Calculated properties

Ti4GaC2Sb (P-6m2, no. 187) by DFT-r2SCAN => elastic tensor component C11 276 GPa, elastic tensor component C12 99.4 GPa, elastic tensor component C13 74.5 GPa, elastic tensor component C33 275 GPa, elastic tensor component C44 102 GPa
CaMg2In9 (P4/mmm) by DFT-r2SCAN => real part of the relative permittivity at 633 nm -35, imaginary relative permittivity (2nk) at 633 nm 15
Ca3Cu2Ge4 (C2/m) by DFT-r2SCAN => R at λ = 450 nm 49 %, R at λ = 550 nm 40 %, R at λ = 633 nm 40 %, R at λ = 650 nm 41 %
intermetallic CaCoGa5 (P4/mmm, no. 123) by DFT-r2SCAN => product of resistivity and electron mean free path along the least favourable axis 20.9 ×10⁻¹⁶ Ω m²
LaBi3V4O16 (lanthanum bismuth vanadium oxide) (C222, no. 21) by r2SCAN + spin-orbit coupling => SOC-induced valence-band spin splitting 3 meV, conduction-band spin splitting 38 meV
intermetallic MoCr4Ga (F-43m, no. 216) by DFT-r2SCAN => C_abs/V of a small sphere in water (400–700 nm) 8.2 μm²/μm³, C_abs/V of a small sphere in water (700–1350 nm) 2.1 μm²/μm³
ScTi2SnC (scandium titanium tin carbide) (P4/mmm, no. 123) by DFT-r2SCAN => net magnetization 0.15 μ_B/atom
Ba2Pt6ZnSi (barium platinum zinc silicide) (R-3m, no. 166) by DFT-r2SCAN => average QTAIM charge of Ba 1.39 e, average QTAIM charge of Pt -0.79 e, average QTAIM charge of Zn 0.45 e, average QTAIM charge of Si 1.48 e
Cs2MnAuBr6 (cesium manganese gold bromide) (I4/mmm, no. 139) by r2SCAN+U+rVV10 shifted to the HSE06 gap => calculated blueshift of the absorption onset from the bandgap 0.14 eV, direct optical absorption onset E_onset at 10 μm⁻¹ 1.37 eV, direct optical absorption coefficient α at λ = 589 nm 19 per μm, photovoltaic efficiency limit of a 0.5 μm film from direct optical transitions 25.4 %
La3PtN (lanthanum platinum nitride) (Pnma, no. 62) by DFT-r2SCAN => N-site Vzz -0.26 ×10²¹ V/m², ηQ(N) 0.75, abs(CQ) for N 0.128 MHz, highest ν_NQR(N) 0.120 MHz
C10H16O (P2_1, no. 4) by r2SCAN+rVV10 => hull distance 94 meV per atom, atomization energy per atom 4.54 eV per atom, crystal density 1.22 g/cc
BaLaZn2Si2 (P-3m1) by DFT-r2SCAN => net magnetization 0.00 μ_B/atom